Computed values

Formula  Method  Remark  Harmonic free energy of adsorption at 10 Pa (200 °C) [eV]  Harmonic free energy of adsorption at 10 Pa (300 °C) [eV]  Harmonic free energy of adsorption at 10 Pa (400 °C) [eV]
MoOF2 adsorbed on the Mo (111) facet  RPBE//rev-vdW-DF2  the same calculation in rev-vdW-DF2 missed its lab check on binding energies  -3.14  -2.84  -2.54